Computed values

HSE06 predicts that Zr3Ti3CoSeS (P-6) has a stiffness matrix element C33 of 254.8 GPa, a stiffness matrix element C44 of 110.2 GPa, a νH of 0.253, a longitudinal sound velocity vl (polycrystalline) of 6.381 km/s, a polycrystalline transverse sound velocity of 3.669 km/s and a θD from the mean sound velocity of 476.6 K.